First-principles data

I in place of one Si atom 3.1 Å below the Si-terminated C54-TiSi2(111) surface, axes a < b < c / RPBE on rescaled rev-vdW-DF2 geometries (remark: the same calculation in rev-vdW-DF2 missed its lab check on pure metals; the clean surface is partly reconstructed) / substitution energy of I for Si (I referenced to gas-phase HI minus ½ H$_{2}$, Si to solid Si): 3.20 eV / energy of segregation from the corresponding site 4.4 Å deep to this site (negative if favorable): 0.00 eV
gas-phase ion-pair formation e⁻ + InCpMe2 → InCpMe⁺ + CH3⁻ + e⁻ / PBE0-D3(BJ)//ωB97X-D3(BJ) (remark: not checked against measurements) / reaction threshold energy from thermochemistry at 0 K: 8.34 eV
anatase (TiO$_{2}$), Cu$_\text{Ti}$, charge 0, spin 3/2, about C2v symmetry, nucleus: O with 2 Ti at 1.92 Å and 1 Cu at 1.97 Å, 1.97 Å from the atom with the most spin / DFT-HSE06 (remark: a lower, rearranged state exists; the sign means little, as η is near 1) / oxygen-17 quadrupole coupling constant (QCC): -3.95 MHz / asymmetry parameter of the electric-field-gradient (EFG) tensor: 0.97
InGaZnO$_{4}$ (amorphous, quench rate = 270 K/ps), O atom (bonded to 3 In; 2.94 Å from the defect) at an O vacancy (charge +2; the missing O was bonded to 1 In, 1 Ga and 1 Zn; nearest metals Zn at 2.0 Å, In at 2.3 Å, Ga at 2.5 Å, Zn at 3.1 Å and In at 3.3 Å) / HSE06 on r2SCAN geometries (remark: such values missed their lab check; a learned potential made the glass) / C_Q (e²qQ/h) of ¹⁷O: 5.19 MHz
SnAuY (space group P6$_{3}$mc, #186), r2SCAN-optimized geometry / DFT-r2SCAN / Fermi velocity averaged over the Fermi surface: 5.60 ×10⁵ m/s
wurtzite AlN with B on 12.5% of the cation sites and Gd on 12.5% of the cation sites, stress-free, one quasi-random Al36B6Gd6N48 cell, single domain / DFT-r2SCAN (remark: not checked against measurements) / elastic constant C$_{11}$: 286 GPa / elastic constant C$_{12}$: 121 GPa / elastic constant C$_{13}$: 118 GPa / elastic constant C$_{33}$: 289 GPa / elastic constant C$_{44}$: 85 GPa
4H-SiC, O$_\text{C}$, 4H polytype, charge +1, spin 1/2, on the hexagonal site of C, about Cs symmetry, nucleus: Si with 4 C at 1.88 to 1.89 Å, 3.09 Å from the atom with the most spin, mean of 2 alike / DD-PBE0 on HSE06 geometries (remark: the isotropic part lacks core polarization) / isotropic hyperfine constant a(²⁹Si): -32.2 MHz / anisotropic ²⁹Si hyperfine constant b (A∥ = a + 2b): -1.19 MHz
rutile TiO2 with 1 La for Ti and 1 interstitial Li in 8 formula units, lowest arrangement found, stress-free, space group P1, the ideal rutile cell's axes a ≤ b, single domain at 0 K and fixed strain / DFT (LDA) (remark: the same calculation in r2SCAN+rVV10 missed its lab check; the rutile cell is partly reconstructed; the cell is polar, so this may be a frozen ferroelectric's response; undoped rutile TiO2 comes out much too soft) / orientationally averaged static dielectric constant: 35.0 / ε$_{s}$ along a: 25.9 / b-axis static dielectric constant: 27.5 / c-axis static dielectric constant: 51.6
the gas-phase reaction TeHMe → TeMe + H / PBE0-D3(BJ) (remark: spin-orbit coupling is treated only roughly) / bond dissociation enthalpy at 298 K: 259.4 kJ/mol / ΔrS(298 K, 1 bar): 99 J/(mol K)
SiHCH$_{3}$ on tetragonal WSi$_{2}$(112) with Si termination / optB88-vdW//rev-vdW-DF2 (remark: the same calculation in rev-vdW-DF2 missed its lab check) / formation energy E$_{f}$ with respect to gaseous CH$_{4}$, SiH$_{4}$ and H$_{2}$: -0.45 eV
gaseous BCl3(PH3), name: trichloro(phosphine)boron / PBE0-D3(BJ)//ωB97X-D3(BJ) (remark: not checked against measurements) / vertical IP: 10.15 eV / EA (adiabatic): 0.68 eV / first VDE of the corresponding monoanion: 2.00 eV
gas-phase reaction RuO2 → RuO + O / a collision-limit estimate on ωB97M(2)//PBE0-D3(BJ) with Lindemann falloff (remark: not checked against measurements; far from the other functionals; spin-orbit coupling is treated only roughly; the products need a change of spin) / log10 of the upper limit to the rate constant in s⁻¹ at 300 °C in 100 Pa of N$_{2}$: -41.7